We ran r2SCAN on H_i in hexagonal BaLaCu4 [P6/mmm] and found that its binding energy Eb of one inserted H atom is 0.42 eV, its volume occupied by a single inserted H atom is 3.4 Å^3 and its net spin moment change of the simulation cell after inserting one hydrogen atom is 0.00 μB. We ran an optimally tuned hybrid (PBE-based) on rhombohedral Ba3Cu2H8 [R-3m] and found that its tuned short-range Fock exchange fraction α is 23.8 % and its spread Ω of the Wannier function used in the optimal tuning is 3.22 Å². When tetragonal Ti4AlGe7 [I-4m2] is calculated with r2SCAN, the average volume per atom is 15.9 Å³ per atom. We ran PBEsol on InAs on AlGa3Sb4 at +0.25% strain, cation first and found that its magnitude of the barrier strain is 0.851 %. When Cu-covered Ru(0001) held at 220 °C under 100 Pa is calculated with RPBE (remark: counted from water less hydrogen), the ΔE(O*) is 0.75 eV. We ran RPBE on a (100)-oriented tetragonal CaNd2SnC surface [P4/mmm] and found that its DFT (RPBE) adsorption energy for N* is -1.38 eV. We ran r2SCAN on rhombohedral KBi2Te4 [R-3m] and found that its density ρ is 6.33 g cm⁻³, its E_coh is 2.49 eV atom⁻¹ and its DOS at EF is 0.75 per eV per atom. We ran r2SCAN on tetragonal Li2BaPd2 [I4/mmm] and found that its net spin moment is 0.00 μB/atom.